DFT results

| crystal | case | theory | remark | result |
|---|---|---|---|---|
| organosilicate glass (SiCOH) with two methyl groups to three Si (modelled as Si27C18O45H54) | reaction Si-CH3 + HBr → Si-Br + CH4 of one molecule with one Si-CH3 bond, at one 1.85 Å bond picked as typical, with the attacked Si bonded to 3 O and 1 C, and the leaving C to 3 H and 1 Si at angles of 108°, 112° and 113° to the bond, at the transition state | r²SCAN+rVV10 | the glass is a bond-switching model; a higher saddle may lie on the way | q_Bader(attacked Si) 3.20 e; net Bader charge on the departing C -0.57 e; QTAIM charge of the molecule's Br atom -0.78 e; net Bader charge on the transferring H 0.16 e |
| amorphous SiOCN with 11% H (modelled as Si40O40N18C10H14) | reaction Si-N + H2 → Si-H + H-N of one molecule with one Si-N bond, at one 1.73 Å bond picked for a low transition state, with the attacked Si bonded to 2 O, 1 N and 1 C, and the leaving N to 3 Si at angles of 107° and 135° to the bond, before the molecule comes | r²SCAN+rVV10 | the glass is a bond-switching model | q_Bader(attacked Si) 3.07 e; net Bader charge on the departing N -2.31 e |
| amorphous SiN:H network in which H makes up 20% of the atoms (Si44N62H26 cell) | reaction Si-N + H2 → Si-H + H-N of one molecule with one Si-N bond, adsorbate-free starting structure, one typical 1.71 Å bond, first shell of the target Si: 4 N, of the leaving N: 3 Si at 117° and 126° to the bond | r²SCAN+rVV10 | the glass is a bond-switching model | q_Bader(attacked Si) 3.10 e; net Bader charge on the departing N -2.33 e |
| hydrogenated amorphous silicon carbonitride (a-SiCN:H, 39 at.% H, Si36N22C28H54 cell) | reaction Si-H + CH3OH → Si-OCH3 + H2 of one molecule with one Si-H bond, at one 1.49 Å bond picked for a low transition state, with the attacked Si bonded to 1 H, 2 N and 1 C, and the leaving H to 1 Si, with the molecule beside it, before it reacts | r²SCAN+rVV10 | the glass is a bond-switching model | q_Bader(attacked Si) 2.89 e; net Bader charge on the departing H -0.69 e; QTAIM charge of the molecule's O atom -1.18 e; net Bader charge on the transferring H 0.60 e |